{"formula": "Cu2CaGe2", "sg": "I4/mmm", "case": "r2SCAN-optimized geometry", "xc": "r²SCAN + spin-orbit coupling + Boltzmann transport with a constant relaxation time", "remark": "the same calculation in r2SCAN missed its lab check on Hall coefficients for a constant mean free path", "low-field Hall coefficient R0 for H ∥ a at T = 295 K [×10⁻¹⁰ m³/C]": 0.621, "ordinary weak-field Hall coefficient at 295 K with the field along the c axis (negative for electron-like carriers) [×10⁻¹⁰ m³/C]": -0.430, "orientationally averaged weak-field ordinary Hall coefficient at 295 K [×10⁻¹⁰ m³/C]": 0.271}